DFT results

Task: estimate the derived from HSE06, and from the study of doping limits (r2SCAN, against HSE06's band edges) result for Ga27As26N in P1.
Answer: energy span from the hole-doping limit to the electron-doping limit 1.61 eV

Task: estimate the derived from HSE06, and from the study of doping limits (r2SCAN+rVV10, against HSE06's band edges) result for CdIn$_2$GeAs$_4$ in I-42m, #121.
Answer: energy span from the hole-doping limit to the electron-doping limit 0.64 eV

Task: estimate the derived from HSE06, and from the study of doping limits (r2SCAN, against HSE06's band edges) result for β-Ge$_3$N$_4$ in P6$_3$/m, #176.
Answer: energy span from the hole-doping limit to the electron-doping limit 3.87 eV

Q: What does derived from HSE06, and from the study of doping limits (r2SCAN, against HSE06's band edges) give for MoN$_2$ in P-6m2, #187?
A: The energy span from the hole-doping limit to the electron-doping limit is 3.88 eV.

Task: estimate the derived from HSE06, and from the study of doping limits (r2SCAN+rVV10, against HSE06's band edges) result for Cu$_2$BeSnTe$_4$ in I-4, #82.
Answer: energy span from the hole-doping limit to the electron-doping limit 0.61 eV

Task: estimate the derived from HSE06, and from the study of doping limits (r2SCAN+rVV10, against HSE06's band edges) result for MgCdTe$_2$ in R3m, #160.
Answer: energy span from the hole-doping limit to the electron-doping limit 2.18 eV

Q: What does derived from HSE06, and from the study of doping limits (r2SCAN, against HSE06's band edges) give for double perovskite LiSr$_2$ReO$_6$ in I4/m, #87?
A: The energy span from the hole-doping limit to the electron-doping limit is 2.91 eV.

Q: What does derived from HSE06, and from the study of doping limits (r2SCAN, against HSE06's band edges) give for RhPSe in P2$_1$3, #198?
A: The energy span from the hole-doping limit to the electron-doping limit is 1.55 eV.

Q: What does derived from HSE06, and from the study of doping limits (r2SCAN+rVV10, against HSE06's band edges) give for Cu2BeGeTe4 in I-4?
A: The energy span from the hole-doping limit to the electron-doping limit is 0.67 eV.

Task: estimate the derived from HSE06, and from the study of doping limits (r2SCAN+rVV10, against HSE06's band edges) result for Ga$_2$GeTe in I-42d, #122.
Answer: energy span from the hole-doping limit to the electron-doping limit 0.90 eV

Task: estimate the derived from HSE06, and from the study of doping limits (r2SCAN, against HSE06's band edges) result for CaHfN$_2$ in R-3m, #166.
Answer: energy span from the hole-doping limit to the electron-doping limit 2.37 eV

Q: What does derived from HSE06, and from the study of doping limits (r2SCAN, against HSE06's band edges) give for Ca$_6$Sn$_2$NF in Fm-3m, #225?
A: The energy span from the hole-doping limit to the electron-doping limit is 1.52 eV.

Task: estimate the derived from HSE06, and from the study of doping limits (r2SCAN+rVV10, against HSE06's band edges) result for CuZn2GaS4 in I-42m.
Answer: energy span from the hole-doping limit to the electron-doping limit 1.42 eV

Task: estimate the derived from HSE06, and from the study of doping limits (r2SCAN, against HSE06's band edges) result for LaLiSe2 in P2_1/c, No. 14.
Answer: energy span from the hole-doping limit to the electron-doping limit 2.20 eV

Task: estimate the derived from HSE06, and from the study of doping limits (r2SCAN, against HSE06's band edges) result for CuAl$_3$P$_2$Se$_2$ in P-4m2, #115.
Answer: energy span from the hole-doping limit to the electron-doping limit 0.92 eV

Task: estimate the derived from HSE06, and from the study of doping limits (r2SCAN, against HSE06's band edges) result for zinc-blende GeSi in F-43m.
Answer: energy span from the hole-doping limit to the electron-doping limit 3.28 eV

Q: What does derived from HSE06, and from the study of doping limits (r2SCAN, against HSE06's band edges) give for K2P3 in Fddd?
A: The energy span from the hole-doping limit to the electron-doping limit is 2.27 eV.

Task: estimate the derived from HSE06, and from the study of doping limits (r2SCAN+rVV10, against HSE06's band edges) result for LaCuSe$_2$ in P2$_1$/c, #14.
Answer: energy span from the hole-doping limit to the electron-doping limit 0.81 eV

Q: What does derived from HSE06, and from the study of doping limits (r2SCAN, against HSE06's band edges) give for Sr$_2$Cu$_2$MgO$_2$S$_2$ in I4/mmm, #139?
A: The energy span from the hole-doping limit to the electron-doping limit is 0.97 eV.

Q: What does derived from HSE06, and from the study of doping limits (r2SCAN, against HSE06's band edges) give for Cu2ZnSiSeS3 in P1?
A: The energy span from the hole-doping limit to the electron-doping limit is 0.73 eV.

Q: What does derived from HSE06, and from the study of doping limits (r2SCAN, against HSE06's band edges) give for PtGeS in Pca21?
A: The energy span from the hole-doping limit to the electron-doping limit is 2.59 eV.

Task: estimate the derived from HSE06, and from the study of doping limits (r2SCAN+rVV10, against HSE06's band edges) result for stannite Cu$_2$CdSnTe$_4$.
Answer: energy span from the hole-doping limit to the electron-doping limit 0.46 eV

Task: estimate the derived from HSE06, and from the study of doping limits (r2SCAN, against HSE06's band edges) result for CuZn$_2$AlSe$_4$ in I-42m, #121.
Answer: energy span from the hole-doping limit to the electron-doping limit 1.07 eV

Task: estimate the derived from HSE06, and from the study of doping limits (r2SCAN, against HSE06's band edges) result for InAlS$_3$ in P6$_1$, #169.
Answer: energy span from the hole-doping limit to the electron-doping limit 2.43 eV

Q: What does derived from HSE06, and from the study of doping limits (r2SCAN, against HSE06's band edges) give for Nd3NSe3 in Pnma?
A: The energy span from the hole-doping limit to the electron-doping limit is 1.83 eV.

Q: What does derived from HSE06, and from the study of doping limits (r2SCAN, against HSE06's band edges) give for Ga$_2$SiS in I-42d, #122?
A: The energy span from the hole-doping limit to the electron-doping limit is 1.09 eV.

Q: What does derived from HSE06, and from the study of doping limits (r2SCAN, against HSE06's band edges) give for orthorhombic ZnGeN$_2$?
A: The energy span from the hole-doping limit to the electron-doping limit is 2.03 eV.

Task: estimate the derived from HSE06, and from the study of doping limits (r2SCAN, against HSE06's band edges) result for ZnBeSi$_2$N$_4$ in Pc, #7.
Answer: energy span from the hole-doping limit to the electron-doping limit 2.33 eV

Q: What does derived from HSE06, and from the study of doping limits (r2SCAN+rVV10, against HSE06's band edges) give for MgInGaTe4 in I-4?
A: The energy span from the hole-doping limit to the electron-doping limit is 0.73 eV.

Q: What does derived from HSE06, and from the study of doping limits (r2SCAN, against HSE06's band edges) give for Sr$_5$P$_8$ in C2/m, #12?
A: The energy span from the hole-doping limit to the electron-doping limit is 1.97 eV.

Task: estimate the derived from HSE06, and from the study of doping limits (r2SCAN, against HSE06's band edges) result for wurtzite-stannite Cu$_2$CdGeS$_4$.
Answer: energy span from the hole-doping limit to the electron-doping limit 0.90 eV

Task: estimate the derived from HSE06, and from the study of doping limits (r2SCAN+rVV10, against HSE06's band edges) result for Y$_2$MgTe$_4$ in Imma, #74.
Answer: energy span from the hole-doping limit to the electron-doping limit 0.98 eV